First-principles data

Formula  Symmetry  System  Functional  Remark  Result
bare (110) face of tungsten  -  butyl(dimethylamino)dimethylsilane adsorbed, 1.13 nm² cell  r2SCAN+rVV10  crowded by its periodic images  molecular adsorption energy (negative if bound) -1.73 eV
an isolated pair of neutral C and Os atoms  -  lowest electronic state found, relative to the separate atoms  scalar-relativistic CCSD(T)  not checked against measurements; lacks spin-orbit coupling, which matters here  interaction energy (1.4 Å apart) -3.380 eV; interaction energy (1.5 Å apart) -5.357 eV
amorphous SiO$_2$ with a free OH surface concentration of 1.4 × 10¹⁴ cm⁻²  -  one impact of a neutral 35 eV Ar atom, incident along the normal, aimed at a point 0.1 Å from the highest Si atom, on a line that passes 1.28 Å from O at the top and 1.96 Å from H 0.1 Å above the top, slab at 0 K  r2SCAN+rVV10 on r2SCAN geometries  not checked against measurements; a longer run might end differently; one trajectory, not a mean; a learned potential made the glass  lasting energy change (of the relaxed slab and whatever left it, at rest, over the untouched slab and the free projectile) 2.90 eV
V_O in amorphous In-Ga-O (In:Ga = 1:1 at. ratio)  -  180-atom sample no. 5  HISS  a learned potential made the glass; not checked against measurements  long-range migration barrier from the deepest site (charge +2) 0.96 eV
a single Cu adatom on Rh(111) under 3% of biaxial compression  -  -  transition-state theory on r2SCAN+rVV10 with PBEsol's prefactor  not checked against measurements; the slab's magnetism may be an artefact; only a scale, as the barrier is under 3 kT  rate per path of hopping in the easiest direction (250 °C) 1.7e+11 s⁻¹; rate per path of hopping in the easiest direction (400 °C) 3e+11 s⁻¹
amorphous multicomponent oxide with In, Ga and Zn cations in a mole ratio of 1:1:2  -  O atom (bonded to 2 Ga and 1 Zn; 2.69 Å from the defect) at interstitial H (charge -1; as a hydroxyl; nearest metals Ga at 2.4 Å, In at 2.6 Å, Zn at 2.9 Å, Ga at 3.1 Å and Ga at 3.3 Å)  r2SCAN  not checked against measurements; a learned potential made the glass; metals trap two of the electrons, and in HSE06 such forms are almost never as stable as charge +1; includes a lasting rearrangement of the glass; without the cell's charged background, about 0.2 eV higher per unit of positive charge; with the core hole its sign may differ  initial-state O 1s binding-energy shift (relative to its element's mean in the defect-free film) 0.12 eV; initial-state O 1s binding-energy shift (relative to the same atom without the defect) -0.03 eV
cubic BAs  F-43m  Sn on B's site, with the pure elements as reservoirs  rev-vdW-DF2 with HSE06 band edges  not converged with the cell's size; not checked against measurements  formation energy with Fermi level in mid gap 3.80 eV; most stable charge with Fermi level in mid gap 1 e
(Mg, Ti) co-doped layered hexagonal AlN with 25% Mg and 25% Ti on the cation sites, layers held flat  -  stress-free, one quasi-random Al24Mg12Ti12N48 cell  LDA  not checked against measurements  lattice constant a 3.386 Å; lattice constant c 4.159 Å
reaction chain-C6* → 2 CCC* on Co/Si-terminated CoSi(100)  -  chain-C6: a chain of bare carbon atoms  harmonic transition-state theory on r2SCAN+rVV10//rev-vdW-DF2  the same calculation in rev-vdW-DF2 missed its lab check on barriers; the barrier may be far too high, as the path may not begin at the reactant's lowest pose; the slab's lower magnetic state isn't used  log10 of the forward rate constant in s⁻¹ (200 °C) -3.9; log10 of the forward rate constant in s⁻¹ (300 °C) -1.1; log10 of the forward rate constant in s⁻¹ (400 °C) 0.9; log10 of the backward rate constant in s⁻¹ (300 °C, per site at unit coverages) -1.3
low-density a-InGaZnO$_4$ (ρ = 5.24 g/cm³)  -  Zn atom (bonded to 4 O; 2.49 Å from the defect) at interstitial H (charge -1; as a hydroxyl; nearest metals Zn at 2.5 Å, Ga at 2.7 Å, In at 2.9 Å, Ga at 3.3 Å and Ga at 3.6 Å)  LAK on r2SCAN geometries  such values missed their lab check; a learned potential made the glass; metals trap two of the electrons, and in HSE06 such forms are almost never as stable as charge +1; includes a lasting rearrangement of the glass  quadrupole coupling C_Q of ⁶⁷Zn 24.6 MHz
single Ir adatom at a B-type step on Ir(111) with Bi in every other edge site  -  -  RPBE  the same calculation in r2SCAN+rVV10 missed its lab check on metal adatoms; the adatom is metastable, as it's lower once it enters or rearranges the surface; the added element's arrangement is assumed  adsorption energy at the step's foot, from the free atom (negative if bound) -5.298 eV
amorphous multicomponent oxide with In, Ga and Zn cations in a mole ratio of 3:1:2  -  O atom (bonded to 3 In and 1 Zn; 3.38 Å from the defect) at interstitial H (charge -1; as a hydroxyl; nearest metals Zn at 2.2 Å, In at 2.4 Å, In at 2.6 Å, In at 2.7 Å and Ga at 3.0 Å)  LAK on r2SCAN geometries  such values missed their lab check; a learned potential made the glass; metals trap two of the electrons, and in HSE06 such forms are almost never as stable as charge +1  quadrupole coupling C_Q of ¹⁷O -1.92 MHz